DFT results

formula  functional  interface energy [J/m2]
interface between YIn and N-terminated diamond(100)  DFT-r2SCAN  0.18
interface between Ti and c-BN(110)  DFT-r2SCAN  1.38
interface between Mg5Ga2 and diamond(100)  DFT-r2SCAN  4.12
interface between V3Si and diamond(110)  DFT-r2SCAN  3.13
interface between LaB6 and InGaAs2(110)  DFT-r2SCAN  1.12
interface between Cd and Ge(111)  DFT-r2SCAN  0.53
interface between Lu3Si5 and AlP(110)  DFT-r2SCAN  0.40
interface between ZrW2 and diamond(100)  DFT-r2SCAN  3.72
interface between Ta5Si3 and Si(100), with interfacial Se  DFT-r2SCAN  1.44
interface between Mo3Ge and GaAs(100)  DFT-r2SCAN  1.14
VGe2 on Ge(111)  DFT-r2SCAN  1.34
HfRh on SiGe(001)  DFT-r2SCAN  0.26